First-principles data

Within a learned potential (on structures that it relaxed and DFT didn't), beta-sulfuric anhydride (ion: H, by: interstitial, directions: 3) is found to have a 3D migration barrier of interstitial H (machine-learning potential) of 0.77 eV.

SrGeO3 (space group Pm-3m) (ion: H, by: interstitial, directions: 3) was studied in a learned potential (on structures that it relaxed and DFT didn't), where its 3D migration barrier of interstitial H (machine-learning potential) equals 0.36 eV.

ReVO₆ (space group #146) (ion: H, by: interstitial, directions: 3) was studied in a learned potential (on structures that it relaxed and DFT didn't), where its 3D migration barrier of interstitial H (machine-learning potential) equals 0.85 eV.

Within a learned potential (on structures that it relaxed and DFT didn't), tetragonal strontium tungsten oxide (ion: H, by: interstitial, directions: 3) is found to have a 3D migration barrier of interstitial H (machine-learning potential) of 0.58 eV.

Within a learned potential (on structures that it relaxed and DFT didn't), InAsO3 (space group Pnma) (ion: H, by: interstitial, directions: 3) is found to have a 3D migration barrier of interstitial H (machine-learning potential) of 0.63 eV.

iron(III) arsenate (space group #152) (ion: H, by: interstitial, directions: 3) was studied in a learned potential (on structures that it relaxed and DFT didn't), where its 3D migration barrier of interstitial H (machine-learning potential) equals 0.27 eV.